Computed values

a-InGaZnO4 (cooling rate 3 K/ps), O atom (bonded to 3 Ga; 3.00 Å from the defect) at an O vacancy holding one H (charge -1; as H on metal; the missing O was bonded to 3 In; nearest metals In at 1.6 Å, In at 2.1 Å, In at 2.2 Å, Ga at 2.9 Å and Ga at 3.5 Å)
functional: HSE06 on r²SCAN geometries
remark: such values missed their lab check; a learned potential made the glass; metals trap two of the electrons, and in HSE06 such forms are almost never as stable as charge +1
quadrupole coupling C_Q of ¹⁷O: 5.34 MHz